SiO2 (amorphous, surface OH: 4.1 nm⁻²), band of the C-H stretch of CH3 bonded to C (one mode per cell) at the reacting site before the step (O)2Hf(NEtMe)2* + H2O → (O)2Hf(NEtMe)(OH)* + HNEtMe (earlier: Hf(NEtMe)4 binds at O-H and loses NEtMe as HNEtMe, then the grafted group loses NEtMe as HNEtMe to another O-H), 1.5 nm² supercell / r²SCAN+rVV10 (remark: not checked against measurements; one small patch, and a learned potential made the glass) / per-cell infrared absorption intensity for light polarized normal to the surface: 0.9 km/mol